orthorhombic SnCo₂Dy₆ (Immm) by r2SCAN+rVV10 (remark: 4f moments left out) → magnetic moment 0.0 μB/atom
tetragonal PaC₂ (I4/mmm) by r2SCAN meta-GGA → magnetic moment 0.0 μB/atom